Computed values

gas-phase reaction HfI4 + Si(OSiH3)3 → HfI3 + SiI(OSiH3)3, second reactant: a molecular model of an E′ centre, which is a threefold Si with an unpaired electron; surface modeled: silica | r2SCAN-D4//ωB97X-D3(BJ) (remark: not checked against measurements; strong spin-orbit coupling is left out) | Δ_rH(298 K) 16.2 kJ mol⁻¹